Simulation summary

formula & space group & system & method & remark & result & experimental value \\
\hline
Ni3Ag3Sn2 & Pmm2 & -0.8% uniaxial strain along [001] & GGA-PBE & - & cell length a 4.470 Å; b-axis length 5.696 Å; c 5.080 Å; mass density 9.463 g/cm^3; average distance from each atom to its closest neighbor 2.692 Å; distance from nickel to the closest atom in its first coordination shell 2.629 Å & - \\
Sn$_7$Si$_5$ & P3m1 & - & PET-OMAD-S (machine-learned potential) & - & mean atomic volume 27.9 A^3/atom & - \\
Pd5InAs & P4/mmm & +3% biaxial strain in the (001) plane & LDA & - & D(E) averaged from about 0.2 eV below to about 0.2 eV above E$_F$ 0.202 states/eV per atom & - \\
NiPt & P$\bar{6}$m2 & - & PET-OMat-S (machine-learned potential) & - & mean atomic volume 13.5 A^3/atom & - \\
TiRu$_3$O$_8$ & Immm & -0.8% biaxial strain in the (001) plane & GGA-PBE & - & mean atomic volume 10.6 A^3/atom & - \\
Ga$_3$P$_2$N & Cmc2$_1$ & +2.4% uniaxial strain along [001] & HSE06@PBE & - & theoretical energy band gap 2.32 eV & - \\
RuSi & P63/mmc & - & PET-OMAD-S (machine-learned potential) & - & formation energy per atom 0.00 eV per atom & RuSi (phase not stated): formation enthalpy -67 kJ/mol (298 K) \\
NbSnS$_4$ & - & free-standing 2D crystal & GGA-PBEsol & - & average distance from each atom to its closest neighbor 2.483 Å; thickness d from the bottommost to the topmost atom 2.893 Å; cell length a 3.490 Å; b-axis length 6.408 Å; average nearest-neighbor distance at the 6-coordinate Nb site 2.471 Å & - \\
Hf2N2S & P63/mmc & - & LDA & - & effective mass of electrons 0.44 m₀ & - \\
wurtzite InSb & P6$_3$mc & -1.5% biaxial strain in the (0001) plane, other dimensions held & GGA-PBEsol & - & strain energy 5.274 meV per atom; mean in-plane stress σ$_∥$ (positive = tensile) -1.679 GPa & - \\
WO3 & P4/nmm & -1.5% biaxial strain in the (100) plane, other dimensions held & PBE+SOC & doubtful & directionally averaged hole effective mass (harmonic mean) 1.647 m₀ & - \\
Na$_2$YS$_2$F & Cmmm & - & SevenNet-0 (machine-learned potential) & - & formation energy per atom -1.97 eV per atom & - \\